First-principles data

When Li<sub>2</sub>IrSi<sub>3</sub> (P6<sub>3</sub>/mmc) is calculated with r2SCAN meta-GGA, the mean Bader charge (Li) is 0.88 e, the mean Bader charge (Ir) is -1.89 e and the mean Bader charge (Si) is 0.05 e.
When Ti<sub>3</sub>Ta<sub>2</sub>B<sub>6</sub> (Cmmm) is calculated with r2SCAN meta-GGA, the states at the Fermi level is 0.30 per eV per atom.
When La2InSi (Amm2) is calculated with r2SCAN meta-GGA, the volume is 29 Å³/atom.
When Sr2InIO6 (C2/m) is calculated with r2SCAN shifted to the HSE06 gap, the refractive index at 589 nm (nearly perpendicular to the ab plane) is 2.51, the refractive index at 589 nm (at 4° from a) is 2.54 and the refractive index at 589 nm (along b) is 2.55.
When Sn5Bi (P6/mmm) is calculated with r2SCAN meta-GGA, the unscreened plasma energy of free electrons is 9.03 eV, the least unscreened plasma energy over polarisations is 8.41 eV, the lowest plasmon is 13.62 eV, the plasmonic quality −ε1/ε2 at 633 nm is 1.4, the sunlight absorbed by an opaque piece is 13 % and the daylight through a 10 nm film is 12 %.
We ran r2SCAN meta-GGA on CaScPd<sub>2</sub>Ga<sub>2</sub> (P-3m1) and found that its quadrupole coupling size (Sc) is 1.93 MHz, its highest NQR line (Sc) is 0.414 MHz, its field gradient Vzz (Pd) is 9.14 ×10²¹ V/m², its field gradient's asymmetry (Pd) is 0.00, its quadrupole coupling size (Pd) is 146 MHz and its highest NQR line (Pd) is 43.8 MHz.
When BaMgAuSn2 (I-4m2) is calculated with r2SCAN meta-GGA, the mean interband ε2 from 800 to 2500 nm is 15.
When BaGa2B2O7 (Cmcm) is calculated with r2SCAN meta-GGA, the electron mass (along c) is 0.39 m_e, the electron mass (along b) is 0.48 m_e and the electron mass (along a) is 0.49 m_e.
When NiSnF<sub>6</sub> (R-3) is calculated with r2SCAN+U shifted to the HSE06 gap, the onset of direct absorption at 1 per μm is 6.06 eV, the calculated onset above band gap is 0.64 eV, the onset of direct absorption at 10 per μm is 7.10 eV, the direct absorption at 589 nm is 0.00 per μm and the efficiency of an ideal solar cell 0.5 μm thick by direct absorption is 0.0 %.
We ran r2SCAN+rVV10 on Pb<sub>3</sub>GaCl<sub>7</sub> (C2/m) and found that its electron mass (at 2° from the normal to the ab plane) is 0.75 m_e, its electron mass (along b) is 1.5 m_e and its electron mass (at 2° from a) is 2.0 m_e.
When Ni<sub>2</sub>MnAl (P4/mmm) is calculated with r2SCAN meta-GGA, the nearest neighbours (Ni–Al) is 2.51 Å and the nearest neighbours (Ni–Mn) is 2.51 Å.
When NiTi(PO<sub>4</sub>)<sub>2</sub> (P2<sub>1</sub>/m) is calculated with r2SCAN+U, the electron mass (along a) is 9.2 m_e, the electron mass (along b) is 11 m_e and the electron mass (normal to the ab plane) is 30 m_e.